Simulation summary

Task: estimate the r²SCAN result for TiTaMoCo (F-43m).
Answer: magnetic moment 0.00 μB/atom

Q: What does r²SCAN+rVV10 shifted to the HSE06 gap give for monoclinic PuMgBr$_{4}$ (No. 10)?
A: The refractive index at 589 nm (along b) is 1.00, the refractive index at 589 nm (nearly perpendicular to the bc plane) is 1.97 and the refractive index at 589 nm (at 9° from c) is 2.07.

Task: estimate the r²SCAN+rVV10 result for tetragonal BiMgLa$_{2}$ (No. 123).
Answer: wavelength (dip in reflectance) 700 nm and reflectance (dip in reflectance) 50 %

Q: What does r²SCAN give for orthorhombic GaAu$_{6}$Ag$_{5}$ (No. 65)?
A: The states at the Fermi level per eV per atom of its element (Ag 4d) is 0.048, the states at the Fermi level per eV per atom of its element (Au 5d) is 0.10, the states at the Fermi level per eV per atom of its element (Ga 4s) is 0.16 and the states at the Fermi level per eV per atom of its element (Ga 4p) is 0.53.